Computed values

Crystal	Symmetry	Case	Theory	Result
NbO5Ta	No. 129	-	GGA-PBEsol	polycrystalline shear modulus in the Voigt-Reuss-Hill approximation 47.47 GPa; Hill Young's modulus E_H 125.7 GPa; elastic modulus C11 209.2 GPa; elastic modulus C12 102.7 GPa; elastic modulus C13 70.72 GPa
AsIn3PSb	No. 156	-	PET-OMat-S (machine-learned potential)	polycrystalline shear modulus in the Voigt-Reuss-Hill approximation 20.90 GPa; Hill Young's modulus E_H 54.22 GPa; elastic modulus C11 75.65 GPa; elastic modulus C12 29.70 GPa; elastic modulus C13 26.60 GPa; elastic modulus C33 83.66 GPa
BGa2InP4	No. 160	-	GGA-PBEsol	polycrystalline shear modulus in the Voigt-Reuss-Hill approximation 47.31 GPa; Hill Young's modulus E_H 120.2 GPa; elastic modulus C11 143.6 GPa; elastic modulus C12 55.48 GPa; elastic modulus C13 46.94 GPa; elastic modulus C33 206.9 GPa
BeCd3Se2Te2	No. 25	-	r²SCAN	polycrystalline shear modulus in the Voigt-Reuss-Hill approximation 18.13 GPa; Hill Young's modulus E_H 48.57 GPa; Poisson's ratio (Hill) 0.339; polycrystalline longitudinal sound velocity 3.679 km s⁻¹; shear sound speed (polycrystalline) 1.815 km s⁻¹
CdNbF6	Fm-3m	-	PET-MAD-S 1.6 (machine-learned potential)	polycrystalline shear modulus in the Voigt-Reuss-Hill approximation 18.29 GPa; Hill Young's modulus E_H 50.30 GPa; elastic modulus C11 163.7 GPa; elastic modulus C12 18.53 GPa; elastic modulus C44 3.41 GPa; Poisson's ratio (Hill) 0.375
AsB2KO6	No. 148	same cell size and shape as KB2SbO6	GGA-PBEsol	polycrystalline shear modulus in the Voigt-Reuss-Hill approximation 37.67 GPa; Hill Young's modulus E_H 88.22 GPa; elastic modulus C11 195.3 GPa; elastic modulus C12 21.53 GPa; elastic modulus C13 9.71 GPa
Nb2Ni	No. 69	same cell size and shape as Nb2Pd	PET-OMat-S (machine-learned potential)	polycrystalline shear modulus in the Voigt-Reuss-Hill approximation 39.84 GPa; Hill Young's modulus E_H 107.8 GPa; Poisson's ratio (Hill) 0.352; polycrystalline longitudinal sound velocity 4.707 km s⁻¹; shear sound speed (polycrystalline) 2.248 km s⁻¹; elastic-constant Debye temperature T_D 291.8 K
AuCs2K3O2Te	No. 115	-	SevenNet-0 (machine-learned potential)	polycrystalline shear modulus in the Voigt-Reuss-Hill approximation 6.48 GPa; Hill Young's modulus E_H 17.30 GPa; elastic modulus C11 30.65 GPa; elastic modulus C12 7.35 GPa; elastic modulus C13 8.77 GPa; elastic modulus C33 49.55 GPa
Ge2Mn3Zn	No. 191	-	SevenNet-0 (machine-learned potential)	polycrystalline shear modulus in the Voigt-Reuss-Hill approximation 33.25 GPa; Hill Young's modulus E_H 86.35 GPa; elastic modulus C11 76.07 GPa; elastic modulus C12 43.15 GPa; elastic modulus C13 65.38 GPa; elastic modulus C33 249.8 GPa
In3Mn4W	No. 123	-	MACE-MPA-0 (machine-learned potential)	polycrystalline shear modulus in the Voigt-Reuss-Hill approximation 41.46 GPa; Hill Young's modulus E_H 107.5 GPa; elastic modulus C11 144.5 GPa; elastic modulus C12 69.77 GPa; elastic modulus C13 74.15 GPa; elastic modulus C33 90.82 GPa
AsOF	P21	started as P21	PBEsol+D3(BJ)	polycrystalline shear modulus in the Voigt-Reuss-Hill approximation 12.40 GPa; Hill Young's modulus E_H 31.62 GPa; Poisson's ratio (Hill) 0.275
CrNi9Ru2	No. 123	-	SevenNet-l3i5 (machine-learned potential)	polycrystalline shear modulus in the Voigt-Reuss-Hill approximation 81.86 GPa; Hill Young's modulus E_H 219.9 GPa; elastic modulus C11 306.9 GPa; elastic modulus C12 198.2 GPa; elastic modulus C13 200.3 GPa; elastic modulus C33 291.2 GPa
nitrogen dioxide (NO2)	No. 14	-	r²SCAN+D3(BJ)	polycrystalline shear modulus in the Voigt-Reuss-Hill approximation 7.17 GPa; Hill Young's modulus E_H 18.28 GPa; Poisson's ratio (Hill) 0.274
CoH6NaRb2	No. 164	-	GGA-PBEsol	polycrystalline shear modulus in the Voigt-Reuss-Hill approximation 9.32 GPa; Hill Young's modulus E_H 22.83 GPa; elastic modulus C11 31.15 GPa; elastic modulus C12 9.61 GPa; elastic modulus C13 -1.28 GPa
AlFe3Ti2	No. 123	-	PET-OMat-S (machine-learned potential)	polycrystalline shear modulus in the Voigt-Reuss-Hill approximation 94.78 GPa; Hill Young's modulus E_H 239.8 GPa; elastic modulus C11 316.7 GPa; elastic modulus C12 94.88 GPa; elastic modulus C13 94.38 GPa; elastic modulus C33 331.6 GPa
Co3Nb2	No. 139	-	PET-OMat-S (machine-learned potential)	polycrystalline shear modulus in the Voigt-Reuss-Hill approximation 54.15 GPa; Hill Young's modulus E_H 147.6 GPa; elastic modulus C11 232.6 GPa; elastic modulus C12 201.2 GPa; elastic modulus C13 126.9 GPa; elastic modulus C33 251.4 GPa